DyZn12 [I4/mmm] was studied in r²SCAN, where its imaginary dielectric function ε_2 (interband only) at 0.5 eV equals 59, its imaginary dielectric function ε_2 (interband only) at 0.75 eV equals 53, its imaginary dielectric function ε_2 (interband only) at 1 eV equals 45, its imaginary dielectric function ε_2 (interband only) at 1.25 eV equals 32, its imaginary dielectric function ε_2 (interband only) at 1.5 eV equals 30 and its imaginary dielectric function ε_2 (interband only) at 2 eV equals 35. Al2Pd2Pt [Cmc2_1] was studied in r²SCAN, where its reflectance at a wavelength of 450 nm equals 51 %, its reflectance at a wavelength of 550 nm equals 54 %, its reflectance at a wavelength of 633 nm equals 58 % and its reflectance at a wavelength of 650 nm equals 59 %.